Ta3FeCo7Sn (R3m)
functional: DFT (r2SCAN)
density of states within about 0.4 eV of the Fermi level: 1.059 states/eV per atom
spin polarisation near the Fermi level: -19.88 %
largest spin moment on one atom: 2.295 μB

Fe₃AlGe₂ (P6/mmm), treated as non-magnetic
functional: WC
density of states within about 0.4 eV of the Fermi level: 1.560 states/eV per atom

La6Co2Pd (P-31c)
functional: AM05
density of states within about 0.4 eV of the Fermi level: 1.078 states/eV per atom

Fe₂Ni₉As (P4/mmm), external pressure of 2.5 GPa
functional: DFT (LDA)
density of states within about 0.4 eV of the Fermi level: 0.910 states/eV per atom
spin polarisation near the Fermi level: -43.80 %
largest spin moment on one atom: 2.819 μB

Pd2Cu5 (C2/c)
functional: DFT (r2SCAN)
density of states within about 0.4 eV of the Fermi level: 0.303 states/eV per atom

Ti₉Zn₃CN₂ (P3̄m1)
functional: hybrid DFT (HSE06)
density of states within about 0.4 eV of the Fermi level: 0.452 states/eV per atom

MnPd4Ag (P-1), on the lattice of MnPd4Cu
functional: DFT-PBEsol
density of states within about 0.4 eV of the Fermi level: 0.774 states/eV per atom
largest spin moment on one atom: 3.774 μB

PtCo2Ni9 (P4/mmm), at 4 GPa
functional: LDA+SOC
density of states within about 0.4 eV of the Fermi level: 1.476 states/eV per atom
largest spin moment on one atom: 1.683 μB
largest orbital moment on one atom, in size: 0.090 μB

ordered Hf₂.₅Zr₁.₅PtCu (Cm), external pressure of 3 GPa
functional: SG4
density of states within about 0.4 eV of the Fermi level: 0.670 states/eV per atom

Al₂TaC₂ (C2/m), C2/m ordering
functional: DFT (r2SCAN)
density of states within about 0.4 eV of the Fermi level: 0.277 states/eV per atom
energy relative to the C2/c order: 5.166 meV/atom

Ag₂InSeS₂ (Cc), biaxially strained by +3% in the (001) plane
functional: WC
remark: doubtful: the average over energy may be far from the value at the Fermi level itself, and can even change the other way
density of states within about 0.4 eV of the Fermi level: 0.494 states/eV per atom

FeRuZn₆ (Cmcm), [010]–[001] shear strain: +2.25%
functional: DFT (r2SCAN)
density of states within about 0.4 eV of the Fermi level: 0.276 states/eV per atom
largest spin moment on one atom: 2.484 μB
energy relative to the unstrained cell: 1.832 meV/atom
shear stress: 1.956 GPa

Pb₅Se₆ (C2/m)
functional: hybrid DFT (HSE06)
density of states within about 0.4 eV of the Fermi level: 0.486 states/eV per atom

Ba3Nb2TiO9 (P-3m1)
functional: DFT (r2SCAN)
density of states within about 0.4 eV of the Fermi level: 0.239 states/eV per atom
shear modulus (Hill average): 104.9 GPa
Young's modulus (Hill average): 263.4 GPa
elastic constant C11: 317.6 GPa
elastic constant C12: 108.8 GPa
elastic constant C13: 112.2 GPa

TiPt₉Cu₂ (P4/mmm)
functional: BEEF-vdW
density of states within about 0.4 eV of the Fermi level: 0.890 states/eV per atom

TiMo₃S₆Te₂ (P3m1)
functional: HSE06+D3(BJ)
density of states within about 0.4 eV of the Fermi level: 0.136 states/eV per atom